Calculated properties

rutile TiO₂ codoped with 1 Ba_Ti and 2 Ta_Ti per 8 f.u. (lowest in energy of the arrangements tried, relaxed to σij = 0, Cm space group, indexed on the ideal rutile cell with a ≤ b) was studied in DFT (LDA) (remark: the same calculation in PBEsol on the r2SCAN+rVV10 structure missed its lab check; the rutile cell is probably only metastable; the rutile cell is partly reconstructed), where its optical dielectric constant along the a axis equals 4.83, its b-axis optical permittivity equals 4.83 and its c-axis electronic dielectric constant equals 5.63.

The reaction O-H* + HfCl4 → O-HfCl3* + HCl at a full inhibitor layer of trimethoxy(propyl)silane (bound by Si(nPr)(OMe)3 + H* → SiC5H13O2* + CH4O; 2.5 per nm²) on amorphous HfO2 with 6.7 OH per nm² (1.19 nm² cell, gas at 10 Pa) was studied in transition-state theory on r2SCAN+rVV10 (remark: not checked against measurements; from a constrained structure, not a true saddle; one patch of a glass that a learned potential made; the true top may be higher; with estimated vibrations), where its log10 of the net rate per site in s⁻¹ at 150 °C, for this reaction in the absence of competing ones equals -6.6, its log10 of the net rate per site in s⁻¹ at 250 °C, for this reaction in the absence of competing ones equals -5.6 and its log10 of the net rate per site in s⁻¹ at 350 °C, for this reaction in the absence of competing ones equals -4.9.

Within LAK on r2SCAN geometries, a Ga atom (with a share of the trapped electrons; neighbours O at 1.86, 1.87 and 1.99 Å; nearest metal Zn at 2.34 Å; 3.66 Å from the defect) at interstitial H (charge -1; as a hydroxyl; nearest metals Zn at 2.4 Å, Zn at 2.5 Å, Zn at 2.6 Å, In at 2.6 Å and Ga at 2.8 Å) in glassy InGaZnO₄ (remark: such values missed their lab check; a learned potential made the glass; it may ionize in a larger cell; metals trap two of the electrons, and in HSE06 such forms are almost never as stable as charge +1) is found to have a C_Q (e²qQ/h) of ⁷¹Ga of 27.0 MHz and an electric-field-gradient (EFG) asymmetry η of 0.48.

gaseous AlF3(PMe3) (name: trifluoro(trimethylphosphine)aluminium) was studied in B2GP-PLYP-D3(BJ)//ωB97X-D3(BJ) (remark: not checked against measurements), where its ionisation energy (vertical) equals 10.66 eV and its adiabatic ionisation energy (cation relaxes to weakly associated fragments) equals 9.01 eV.